Computed values

compound  system  theory  remark  result
GeH<sub>2</sub>F-GeH<sub>3</sub> + H<sub>2</sub>O<sub>2</sub> reaction in water (Ge–Ge bond oxidation, Ge cluster model)  3 further explicit waters, etchant at 1 mol/L, multistep oxidation  ωB97M-V/C-PCM//B3LYP-D4  this method missed its lab check; the change with temperature is unreliable; ωB97M-V's barriers for Ge and SiGe are far above those from measured etch rates  common logarithm of the transition-state theory (TST) rate per bond per second in 1 molar etchant at 80 °C -7.8
the aqueous cleavage of the Si-Cl bond of Si(OSiH3)3-Cl (a cluster model of SiO2 with leftover Cl) by water (helped by HF)  3 further explicit waters, etchant at 1 mol/L, associative path  PBE0-D3(BJ)/SMD//B3LYP-D4  this method missed its lab check; the change with temperature is unreliable  common logarithm of the transition-state theory (TST) rate per bond per second in 1 molar etchant at 80 °C 1.9
H<sub>3</sub>PO<sub>4</sub>-induced splitting of In(OH)<sub>2</sub>(H<sub>2</sub>O)-NHIn(OH)<sub>2</sub>(H<sub>2</sub>O) (InN model cluster) at its In–N bond under aqueous conditions  3 further explicit waters, etchant at 1 mol/L, a path on which the metal first binds the new group  PBE0-D3(BJ)/SMD//B3LYP-D4  this method missed its lab check; the change with temperature is unreliable; the metal has fewer neighbors than in many solids, so may react far more easily than its film; the metal may hold too few waters; ωB97M-V's barriers on metals are below measured ones; forms with a further bridge, which can be much lower, were left out  common logarithm of the transition-state theory (TST) rate per bond per second in 1 molar etchant at 80 °C 2.0; common logarithm of the transition-state theory (TST) rate per bond per second in 1 molar etchant at 160 °C 4.0
the aqueous cleavage of the Si-O bond of Si(CH3)3-OSiH3 (a cluster model of a low-k organosilicate) by NH2OH (by its O)  3 further explicit waters, etchant at 1 mol/L, associative path  LC-ωPBE-D3(BJ)/SMD//B3LYP-D4  this method missed its lab check; the change with temperature is unreliable  common logarithm of the transition-state theory (TST) rate per bond per second in 1 molar etchant at 80 °C -4.9
splitting of the Si–N linkage of Si(OSiH<sub>3</sub>)<sub>2</sub>(OH)-NHSiH<sub>3</sub> (a molecular model of silicon oxynitride) by the OH⁻ anion in aqueous media  3 further explicit waters, etchant at 1 mol/L, associative path  ωB97M-V/C-PCM//B3LYP-D4  this method missed its lab check; the change with temperature is unreliable; ωB97M-V's Si-N barriers are far below those from measured etch rates  common logarithm of the transition-state theory (TST) rate per bond per second in 1 molar etchant at 80 °C 5.8
aqueous cleavage of the Ge-Ge bond of Ge(GeH3)(OH)2-GeH3 (a cluster model of germanium) by HF with acetic acid  3 further explicit waters, etchant at 1 mol/L, its parts already together, associative path  LC-ωPBE-D3(BJ)/SMD//B3LYP-D4  this method missed its lab check; the change with temperature is unreliable; ωB97M-V's barriers for Ge and SiGe are far above those from measured etch rates  log10(k<sub>Eyring</sub>/s⁻¹) per bond at 80 °C with 1 mol/L pre-associated etchant -9.9
aqueous cleavage of the Al-N bond of Al(OH)2(H2O)-NHAl(OH)2(H2O) (a cluster model of AlN) by NH2OH (by its O)  3 further explicit waters, etchant at 1 mol/L, a path on which the metal first binds the new group  PBE0-D3(BJ)/SMD//B3LYP-D4  this method missed its lab check; the change with temperature is unreliable; the metal has fewer neighbors than in many solids, so may react far more easily than its film; the metal may hold too few waters; ωB97M-V's barriers on metals are below measured ones; forms with a further bridge, which can be much lower, were left out  common logarithm of the transition-state theory (TST) rate per bond per second in 1 molar etchant at 80 °C 3.6
reaction of the F⁻ anion with Si(OH)F<sub>2</sub>–OSiH<sub>3</sub> (model compound for SiO<sub>2</sub>) that cleaves the Si–O linkage in water  no further explicit waters, etchant at 1 mol/L, associative path  DLPNO-CCSD(T)/CBS//B3LYP-D4 plus ωB97M-V/SMD solvation  this method missed its lab check; the change with temperature is unreliable; with so few waters the separated reactants lie too high, so the etchant seems too reactive  common logarithm of the transition-state theory (TST) rate per bond per second in 1 molar etchant at 80 °C -0.7
Si-Cl bond cleavage in Si(SiH<sub>3</sub>)<sub>3</sub>-Cl (cluster model of halogen-etched Si) by aqueous HF<sub>2</sub>⁻  3 further explicit waters, etchant at 1 mol/L, direct path with no adduct  DLPNO-CCSD(T)/CBS//B3LYP-D4 plus ωB97M-V/SMD solvation  this method missed its lab check; the change with temperature is unreliable; rough, as its top isn't a saddle  common logarithm of the transition-state theory (TST) rate per bond per second in 1 molar etchant at 80 °C 2.6
cleavage of the silicon–chlorine bond by aqueous F⁻ on a halogen-etched silicon surface modeled as a Si(SiH<sub>3</sub>)<sub>3</sub>–Cl cluster  3 further explicit waters, etchant at 1 mol/L, associative path  r²SCAN-D4/SMD//B3LYP-D4  this method missed its lab check; the change with temperature is unreliable; rough, as its top isn't a saddle  common logarithm of the transition-state theory (TST) rate per bond per second in 1 molar etchant at 80 °C 6.4
acidic Ti–N hydrolysis of Ti(OH)<sub>3</sub>-NHTi(OH)<sub>3</sub> (oxidized Ti nitride surface cluster) with H<sub>3</sub>O⁺(aq)  3 further explicit waters, etchant at 1 mol/L, hydrolysis  ωB97M-V/C-PCM//B3LYP-D4  this method missed its lab check; the change with temperature is unreliable; the metal has fewer neighbors than in many solids, so may react far more easily than its film; the metal may hold too few waters; ωB97M-V's barriers on metals are below measured ones; forms with a further bridge, which can be much lower, were left out  common logarithm of the transition-state theory (TST) rate per bond per second in 1 molar etchant at 80 °C 8.9; common logarithm of the transition-state theory (TST) rate per bond per second in 1 molar etchant at 160 °C 10.0
F⁻-promoted Si–O bond hydrolysis of the SiO<sub>2</sub> cluster model Si(OSiH<sub>3</sub>)F<sub>2</sub>-OSiH<sub>3</sub> in water  3 further explicit waters, etchant at 1 mol/L, associative path  LC-ωPBE-D3(BJ)/SMD//B3LYP-D4  this method missed its lab check; the change with temperature is unreliable  common logarithm of the transition-state theory (TST) rate per bond per second in 1 molar etchant at 80 °C 4.1
OH⁻ attack in aqueous solution that breaks the Si–Si bond of Si(OH)<sub>2</sub>-Si on a (100)-type edge of a ten-atom silicon cage passivated with hydrogen  3 further explicit waters, etchant at 1 mol/L, associative path  LC-ωPBE-D3(BJ)/SMD//B3LYP-D4  this method missed its lab check; the change with temperature is unreliable  common logarithm of the transition-state theory (TST) rate per bond per second in 1 molar etchant at 80 °C 2.9
the aqueous cleavage of the Al-O bond of [Al(OH)3-OSi(OH)3]⁻ (a cluster model of a silicate of Al) by acid hydrolysis with H3O⁺  3 further explicit waters, etchant at 1 mol/L, hydrolysis  LC-ωPBE-D3(BJ)/SMD//B3LYP-D4  this method missed its lab check; the change with temperature is unreliable; the metal has fewer neighbors than in many solids, so may react far more easily than its film; the metal may hold too few waters; ωB97M-V's barriers on metals are below measured ones; forms with a further bridge, which can be much lower, were left out  common logarithm of the transition-state theory (TST) rate per bond per second in 1 molar etchant at 80 °C 6.1; common logarithm of the transition-state theory (TST) rate per bond per second in 1 molar etchant at 160 °C 6.0
NH<sub>3</sub>-induced splitting of SiF<sub>3</sub>-OSiH<sub>3</sub> (SiO<sub>2</sub> model cluster) at its Si–O bond under aqueous conditions  3 further explicit waters, etchant at 1 mol/L, associative path  r²SCAN-D4/SMD//B3LYP-D4  this method missed its lab check; the change with temperature is unreliable  common logarithm of the transition-state theory (TST) rate per bond per second in 1 molar etchant at 80 °C 1.2
reaction in which peracetic acid oxidizes the Si–Ge bond of the SiGe model cluster Si(SiH<sub>3</sub>)<sub>2</sub>(OH)–GeH<sub>3</sub> in water  3 further explicit waters, etchant at 1 mol/L, multistep oxidation  LC-ωPBE-D3(BJ)/SMD//B3LYP-D4  this method missed its lab check; the change with temperature is unreliable; ωB97M-V's barriers for Ge and SiGe are far above those from measured etch rates  common logarithm of the transition-state theory (TST) rate per bond per second in 1 molar etchant at 80 °C -4.4
Si–Si bond oxidation in Si(SiH<sub>3</sub>)(OH)<sub>2</sub>-SiH<sub>3</sub> (Si cluster model) by aqueous HO<sub>2</sub>⁻  3 further explicit waters, etchant at 1 mol/L, multistep oxidation  PBE0-D3(BJ)/SMD//B3LYP-D4  this method missed its lab check; the change with temperature is unreliable  common logarithm of the transition-state theory (TST) rate per bond per second in 1 molar etchant at 80 °C 6.9
the aqueous cleavage of the Si-O bond of Si(NH2)(OH)2-OSiH3 (a cluster model of silicon oxynitride) by H3PO4  3 further explicit waters, etchant at 1 mol/L, associative path  ωB97M-V/C-PCM//B3LYP-D4  this method missed its lab check; the change with temperature is unreliable; probably overstates the barrier, as another protonated group would leave first  common logarithm of the transition-state theory (TST) rate per bond per second in 1 molar etchant at 80 °C 2.4; common logarithm of the transition-state theory (TST) rate per bond per second in 1 molar etchant at 160 °C 4.4
GeH<sub>2</sub>(GeH<sub>3</sub>)-GeH<sub>3</sub> + Cl<sub>2</sub> reaction in water (Ge–Ge bond oxidation, Ge cluster model)  3 further explicit waters, etchant at 1 mol/L, one-step oxidation  r²SCAN-D4/SMD//B3LYP-D4  this method missed its lab check; the change with temperature is unreliable; ωB97M-V's barriers for Ge and SiGe are far above those from measured etch rates  common logarithm of the transition-state theory (TST) rate per bond per second in 1 molar etchant at 80 °C 2.3
the aqueous cleavage of the Si-Cl bond of SiH(SiH3)2-Cl (a cluster model of silicon after a halogen's etch) by acid hydrolysis with H3O⁺  3 further explicit waters, etchant at 1 mol/L, direct path with no adduct  ωB97M-V/C-PCM//B3LYP-D4  this method missed its lab check; the change with temperature is unreliable; probably too high, as the hydronium must stay beside the bond  common logarithm of the transition-state theory (TST) rate per bond per second in 1 molar etchant at 80 °C -5.2; common logarithm of the transition-state theory (TST) rate per bond per second in 1 molar etchant at 160 °C -3.7
aqueous cleavage of the Si-C bond of Si(OH)3-CH2SiH3 (a cluster model of SiC or SiCO) by two HF  3 further explicit waters, etchant at 1 mol/L, its parts already together, associative path  ωB97M-V/C-PCM//B3LYP-D4  this method missed its lab check; the change with temperature is unreliable  log10(k<sub>Eyring</sub>/s⁻¹) per bond at 80 °C with 1 mol/L pre-associated etchant -14.3
reaction of the F⁻ anion with Si(OH)<sub>3</sub>–OSi(OH)<sub>3</sub> (model compound for SiO<sub>2</sub>) that cleaves the Si–O linkage in water  4 further explicit waters, etchant at 1 mol/L, associative path  ωB97M-V/C-PCM//B3LYP-D4  this method missed its lab check; the change with temperature is unreliable  common logarithm of the transition-state theory (TST) rate per bond per second in 1 molar etchant at 80 °C 4.7
splitting of the Si–O linkage of Si(NH<sub>2</sub>)<sub>2</sub>(OH)-OSiH<sub>3</sub> (a molecular model of silicon oxynitride) by the OH⁻ anion in aqueous media  3 further explicit waters, etchant at 1 mol/L, associative path  PBE0-D3(BJ)/SMD//B3LYP-D4  this method missed its lab check; the change with temperature is unreliable  common logarithm of the transition-state theory (TST) rate per bond per second in 1 molar etchant at 80 °C 3.4
OH⁻ attack on a Si(OSiH<sub>3</sub>)<sub>2</sub>Cl-OSiH<sub>3</sub> cluster representing SiO<sub>2</sub> with Si–O bond rupture in aqueous medium  3 further explicit waters, etchant at 1 mol/L, associative path  r²SCAN-D4/SMD//B3LYP-D4  this method missed its lab check; the change with temperature is unreliable  common logarithm of the transition-state theory (TST) rate per bond per second in 1 molar etchant at 80 °C 2.5
oxidation of the Si-Si linkage in Si(SiH<sub>3</sub>)F<sub>2</sub>-SiH<sub>3</sub> (a molecular model of silicon) in aqueous media with H<sub>2</sub>O<sub>2</sub> as the oxidant  3 further explicit waters, etchant at 1 mol/L, multistep oxidation  DLPNO-CCSD(T)/CBS//B3LYP-D4 plus ωB97M-V/SMD solvation  this method missed its lab check; the change with temperature is unreliable  common logarithm of the transition-state theory (TST) rate per bond per second in 1 molar etchant at 80 °C 0.8
the aqueous cleavage of the Si-O bond of Si(NHSiH3)(OSiH3)(OH)-OSiH3 (a cluster model of silicon oxynitride) by acid hydrolysis with H3O⁺  3 further explicit waters, etchant at 1 mol/L, associative path  r²SCAN-D4/SMD//B3LYP-D4  this method missed its lab check; the change with temperature is unreliable  common logarithm of the transition-state theory (TST) rate per bond per second in 1 molar etchant at 80 °C 2.4; common logarithm of the transition-state theory (TST) rate per bond per second in 1 molar etchant at 160 °C 2.6
hydrolytic scission by liquid water of the silicon–nitrogen bond in SiH<sub>2</sub>(NH<sub>2</sub>)-NHSiH<sub>3</sub> (a cluster representing hydrogen-rich nitride or polysilazane)  3 further explicit waters, in pure water, associative path  ωB97M-V/C-PCM//B3LYP-D4  this method missed its lab check; the change with temperature is unreliable; ωB97M-V's Si-N barriers are far below those from measured etch rates  log₁₀(k<sub>TST</sub>/s⁻¹) per bond (pure H₂O, 80 °C) -1.0; log₁₀(k<sub>TST</sub>/s⁻¹) per bond (pure H₂O, 160 °C) 0.0
reaction of the F⁻ ion with SiH(SiH<sub>3</sub>)<sub>2</sub>-H (a cluster model of Si) in water that breaks the Si-H bond  1 further explicit water, etchant at 1 mol/L, associative path  ωB97M-V/C-PCM//B3LYP-D4  this method missed its lab check; the change with temperature is unreliable; with so few waters the separated reactants lie too high, so the etchant seems too reactive  common logarithm of the transition-state theory (TST) rate per bond per second in 1 molar etchant at 80 °C -1.2
the aqueous cleavage of the Si-O bond of Si(NH2)3-OSiH3 (a cluster model of silicon oxynitride) by HF with H3O⁺  3 further explicit waters, etchant at 1 mol/L, its parts already together, associative path  LC-ωPBE-D3(BJ)/SMD//B3LYP-D4  this method missed its lab check; the change with temperature is unreliable; probably overstates the barrier, as another protonated group would leave first  log10(k<sub>Eyring</sub>/s⁻¹) per bond at 80 °C with 1 mol/L pre-associated etchant -2.5
oxidation of the Si–Ge bond in SiH<sub>2</sub>(GeH<sub>3</sub>)-GeH<sub>3</sub> (a cluster model of SiGe) by aqueous H<sub>2</sub>O<sub>2</sub> in the presence of F⁻  3 further explicit waters, etchant at 1 mol/L, its parts already together, multistep oxidation  r²SCAN-D4/SMD//B3LYP-D4  this method missed its lab check; the change with temperature is unreliable; ωB97M-V's barriers for Ge and SiGe are far above those from measured etch rates  log10(k<sub>Eyring</sub>/s⁻¹) per bond at 80 °C with 1 mol/L pre-associated etchant 1.1
hydrolysis of the Si-Si bond in Si(SiH<sub>3</sub>)<sub>2</sub>(OH)-SiH<sub>3</sub> (a cluster model of silicon) in aqueous solution  1 further explicit water, in pure water, direct path with no adduct  LC-ωPBE-D3(BJ)/SMD//B3LYP-D4  this method missed its lab check; the change with temperature is unreliable  log₁₀(k<sub>TST</sub>/s⁻¹) per bond (pure H₂O, 80 °C) -9.6; log₁₀(k<sub>TST</sub>/s⁻¹) per bond (pure H₂O, 160 °C) -6.7
aqueous cleavage of the Ge-O bond of GeF3-OSiH3 (a cluster model of SiGe's oxide) by H2O2 (keeping its O-O bond)  3 further explicit waters, etchant at 1 mol/L, associative path  PBE0-D3(BJ)/SMD//B3LYP-D4  this method missed its lab check; the change with temperature is unreliable  common logarithm of the transition-state theory (TST) rate per bond per second in 1 molar etchant at 80 °C 6.2